Simulation summary

Task: estimate the DD-PBE0 on HSE06 geometries result for interstitial C next to interstitial H in diamond cubic Si (Fd-3m) (charge 0, spin 1/2, about C1 symmetry, nucleus: Si with 4 Si at 2.33 to 2.36 Å, 3.69 Å from the atom with the most spin) (remark: the isotropic part lacks core polarization).
Answer: isotropic ²⁹Si hyperfine coupling a -23.1 MHz and axial ²⁹Si hyperfine coupling b (A∥ = a + 2b) -3.02 MHz